With SevenNet-l3i5 (machine-learned potential), we obtain for trigonal MnPtSe2 [P-3m1] a highest Γ-point phonon frequency of the simulation cell of 178.0 cm-1.
With MACE-MPA-0 (machine-learned potential), we obtain for rhombohedral nickel(II) oxide (NiO) [R-3m] (strained +5.4% in shear between [11-20] and [1-100]) a highest Γ-point phonon frequency of the simulation cell of 471.2 cm-1, a strain energy of 10.16 meV per atom and a shear stress of 6.302 GPa.
Calculations on PbS [Pnma] (on the lattice of SnS) with r2SCAN+rVV10 yield a highest Γ-point phonon frequency of the simulation cell of 285.0 cm-1.
With DFT-PBEsol, we obtain for tetragonal F6TaZr [I4/mmm] a highest Γ-point phonon frequency of the simulation cell of 534.1 cm-1.
Calculations on orthorhombic iron antimonate (FeSbO4) [Cmmm] (under uniaxial strain of +1.2% in the [010] direction) with DFT-r2SCAN yield a highest Γ-point phonon frequency of the simulation cell of 744.8 cm-1, a largest on-site spin moment of 3.939 μB, a strain energy of 1.212 meV per atom and a uniaxial stress σ (positive in tension) of 2.869 GPa.
Calculations on orthorhombic GeO2Pd [Imma] with MACE-MPA-0 (machine-learned potential) (remark: doubtful: it relaxed to a cell whose proportions differ from the given one's by over 8%) yield a highest Γ-point phonon frequency of the simulation cell of 584.0 cm-1.
With PET-OMat-S (machine-learned potential), we obtain for ScZnSi [P-6m2] (on the lattice of ScAuSi) a highest Γ-point phonon frequency of the simulation cell of 301.4 cm-1.
Calculations on rhombohedral manganese selenide (MnSe) [R-3m] with DFT-PBE yield a highest Γ-point phonon frequency of the simulation cell of 169.0 cm-1 and a largest on-site spin moment of 4.164 μB.
Calculations on tetragonal NbO6RuSr2 [P4/mcc] with SevenNet-0 (machine-learned potential) yield a highest Γ-point phonon frequency of the simulation cell of 716.3 cm-1 and a relative energy vs. I4/m ordering of 14.44 meV per atom.
Calculations on rhombohedral AgNbS3 [R-3] (ordering with R3 symmetry, 38% of pairs unlike) with MACE-MPA-0 (machine-learned potential) yield a highest Γ-point phonon frequency of the simulation cell of 393.7 cm-1 and a relative energy vs. R3c ordering of -56.20 meV per atom.
Calculations on tetragonal BaO6SnSrZr [P4/nmm] with SevenNet-0+D3(BJ) (machine-learned potential) yield a highest Γ-point phonon frequency of the simulation cell of 781.8 cm-1 and a relative energy vs. F-43m ordering of -3.941 meV per atom.
Calculations on tetragonal Al2BiLaO6 [P4/nbm] with SevenNet-l3i5+D3(BJ) (machine-learned potential) yield a highest Γ-point phonon frequency of the simulation cell of 749.9 cm-1 and a relative energy vs. I-42m ordering of -2.039 meV per atom.
With DFT-PBE, we obtain for Sb [Pm-3m] a highest Γ-point phonon frequency of the simulation cell of 76.57 cm-1.
Calculations on monoclinic PbSSeSn [C2] with PET-OMAD-S (machine-learned potential) yield a highest Γ-point phonon frequency of the simulation cell of 194.2 cm-1 and a relative energy vs. P2/m ordering of -5.187 meV per atom.
With MACE-MPA-0 (machine-learned potential), we obtain for simple cubic tin a highest Γ-point phonon frequency of the simulation cell of 102.3 cm-1.
Calculations on Fe [I4/mmm] (-3.6% biaxial strain in the (110) plane) with PET-OMat-S (machine-learned potential) (remark: doubtful: it relaxed to a cell whose proportions differ from the given one's by over 8%) yield a highest Γ-point phonon frequency of the simulation cell of 304.1 cm-1, a strain energy of 25.32 meV per atom and an average in-plane stress (tensile positive) of -13.03 GPa.